crystal & space group & case & functional & result \\
\hline
Hf$_8$Si$_8$PS$_7$ & P4mm, No. 99 & - & r2SCAN meta-GGA & mean specific surface energy of the Wulff polyhedron 0.87 J/m2; area fraction of the dominant facet family in the Wulff shape 58 %; particle flatness (Wulff model) 3.09; particle elongation (Gibbs–Wulff construction) 1; ECS sphericity 0.75; E$_{form}$ (5 nm NP) -1.075 eV atom⁻¹ \\
mullite-type Ga$_4$Bi$_2$O$_9$ & - & - & r2SCAN meta-GGA & magnetic moment 0.00 μ_B/atom \\
Ga$_{24}$In$_8$IrP$_{31}$ & R3m, No. 160 & - & r2SCANh & volume per atom 21.5 Å^3/atom \\
ZrTaOs2 & Fm-3m & (331) surface & r2SCAN+rVV10 & surface energy per unit area 2.60 J/m2 \\
SbAsSeS$_2$ & Pnma, No. 62 & - & r2SCAN+D4 & magnetic moment 0.00 μ_B/atom \\
GaScO$_3$ & C2/m, No. 12 & - & r2SCAN+rVV10 & E$_{form}$ -3.02 eV atom⁻¹ \\
ZrAlTe & P4/nmm, No. 129 & - & r2SCAN+rVV10 & magnetic moment 0.00 μ_B/atom \\
SnAc$_3$C & Pm-3m, No. 221 & - & r2SCAN+rVV10 & mass density 8.43 g/cm³; energy relative to the most stable decomposition products 82 meV atom⁻¹; atomization energy per atom 4.95 eV atom⁻¹; Fermi-level density of states 0.50 per eV per atom \\